DFT results

According to r2SCAN, a sheet of Mg4CaZnCl12 has an average distance from each atom to its closest neighbor of 2.503 Å, a thickness excluding van der Waals radii of 2.825 Å, a cell length a of 7.381 Å, a lattice parameter b of 9.752 Å, a mean Ca–neighbor distance (6 nearest neighbors) of 2.690 Å and a mean Zn–neighbor distance (6 nearest neighbors) of 2.488 Å. At the PBEsol level, the (010) surface of Ni2GeSi (space group P21/m) (3.4 Å film) shows an average distance from each atom to its closest neighbor of 2.237 Å, a film thickness (nucleus to nucleus) of 3.062 Å and a shortest interatomic distance of 2.200 Å. At the PBE level, Ga2PBi(11-20) (space group R3m, no. 160) (4.2 Å film) shows an average distance from each atom to its closest neighbor of 2.435 Å, a film thickness (nucleus to nucleus) of 3.172 Å and a shortest interatomic distance of 2.327 Å. At the PBEsol level, the (001) surface of delta′-Ti2N (space group I41/amd) (11.0 Å film) shows an average distance from each atom to its closest neighbor of 2.038 Å, a film thickness (nucleus to nucleus) of 9.012 Å and a shortest interatomic distance of 2.002 Å. At the PBEsol level, WC-type NbN(11-20) (8.8 Å film) shows an average distance from each atom to its closest neighbor of 2.141 Å, a film thickness (nucleus to nucleus) of 7.152 Å and a shortest interatomic distance of 2.043 Å. According to PBEsol, Co6Cu(11-20) (space group R-3m, no. 166) (6.1 Å film) has an average distance from each atom to its closest neighbor of 2.357 Å, a film thickness (nucleus to nucleus) of 4.909 Å and a shortest interatomic distance of 2.326 Å. According to PBEsol, CsInSe3(010) (space group P2_1/c, no. 14) (11.8 Å film) has an average distance from each atom to its closest neighbor of 2.708 Å, a film thickness (nucleus to nucleus) of 10.68 Å and a shortest interatomic distance of 2.384 Å. According to rev-vdW-DF2, a sheet of alpha-SnSe (space group Pnma) (2 layers) has an average distance from each atom to its closest neighbor of 2.745 Å, a thickness excluding van der Waals radii of 8.745 Å and a mean layer spacing of 5.832 Å. According to PBE+D3(BJ), an atomically thin sheet of 1T-TaSe2 (space group P-3m1, no. 164) (2 layers) has an average distance from each atom to its closest neighbor of 2.595 Å, a thickness excluding van der Waals radii of 9.527 Å and a mean layer spacing of 6.172 Å. According to PBEsol, AlGaP2(001) (space group Pmmn, no. 59) (14.4 Å film) has an average distance from each atom to its closest neighbor of 2.477 Å, a film thickness (nucleus to nucleus) of 12.62 Å and a shortest interatomic distance of 2.445 Å. At the rev-vdW-DF2 level, an atomically thin sheet of HfTaTe4 (space group P2/m, no. 10) (2 layers) shows an average distance from each atom to its closest neighbor of 2.825 Å, a thickness excluding van der Waals radii of 10.38 Å and a mean layer spacing of 6.741 Å. According to PBEsol, L10 NiFe(110) (space group P4/mmm, no. 123) (7.0 Å film) has an average distance from each atom to its closest neighbor of 2.436 Å, a film thickness (nucleus to nucleus) of 5.239 Å and a shortest interatomic distance of 2.428 Å. According to rev-vdW-DF2, an atomically thin sheet of MnBi2P2I2 (space group R-3m, no. 166) (1 layer) has an average distance from each atom to its closest neighbor of 2.887 Å, a thickness excluding van der Waals radii of 10.34 Å and a cell length a of 4.049 Å. According to PBE, In2ScAlN4(010) (space group Cm, no. 8) (6.9 Å film) has an average distance from each atom to its closest neighbor of 1.967 Å, a film thickness (nucleus to nucleus) of 5.508 Å and a shortest interatomic distance of 1.819 Å. At the PBEsol level, a (11-20)-oriented surface of geikielite (MgTiO3) (5.1 Å film) shows an average distance from each atom to its closest neighbor of 1.882 Å, a film thickness (nucleus to nucleus) of 4.194 Å and a shortest interatomic distance of 1.804 Å. At the PBE level, CdZnSSe(11-20) (space group P3m1, no. 156) (6.2 Å film) shows an average distance from each atom to its closest neighbor of 2.392 Å, a film thickness (nucleus to nucleus) of 4.416 Å and a shortest interatomic distance of 2.268 Å. At the PBEsol level, AlSb(110) (13.1 Å film) shows an average distance from each atom to its closest neighbor of 2.661 Å, a film thickness (nucleus to nucleus) of 11.46 Å and a shortest interatomic distance of 2.645 Å. At the r2SCAN level, an atomically thin sheet of Sn3PtS2Se6 shows an average distance from each atom to its closest neighbor of 2.546 Å, a thickness excluding van der Waals radii of 3.227 Å, a cell length a of 7.522 Å, a lattice parameter b of 13.02 Å, a mean Pt–neighbor distance (6 nearest neighbors) of 2.492 Å and a mean Sn–neighbor distance (6 nearest neighbors) of 2.678 Å. At the r2SCAN level, a (001)-oriented surface of naquite (FeSi) (11.1 Å film) shows an average distance from each atom to its closest neighbor of 2.290 Å, a film thickness (nucleus to nucleus) of 9.796 Å and a shortest interatomic distance of 2.259 Å. According to PBE, rock-salt LaSb(001) (13.1 Å film) has an average distance from each atom to its closest neighbor of 3.231 Å, a film thickness (nucleus to nucleus) of 9.908 Å and a shortest interatomic distance of 3.188 Å. According to PBE, the (001) surface of Al (space group Fm-3m) (8.1 Å film) has an average distance from each atom to its closest neighbor of 2.857 Å, a film thickness (nucleus to nucleus) of 6.271 Å and a shortest interatomic distance of 2.857 Å. According to PBE, an atomically thin sheet of BiSbS3 has an average distance from each atom to its closest neighbor of 2.581 Å, a thickness excluding van der Waals radii of 5.300 Å, a cell length a of 3.953 Å, a lattice parameter b of 10.72 Å, a mean Sb–neighbor distance (3 nearest neighbors) of 2.602 Å and a mean Bi–neighbor distance (3 nearest neighbors) of 2.675 Å. According to PBE, KMnP(100) (space group P4/nmm, no. 129) (3.8 Å film) (remark: not the ground state) has an average distance from each atom to its closest neighbor of 2.548 Å, a film thickness (nucleus to nucleus) of 2.905 Å and a shortest interatomic distance of 2.231 Å. According to r2SCAN, BaMgSi(100) (space group P4/nmm, no. 129) (4.6 Å film) has an average distance from each atom to its closest neighbor of 2.842 Å, a film thickness (nucleus to nucleus) of 3.491 Å and a shortest interatomic distance of 2.665 Å.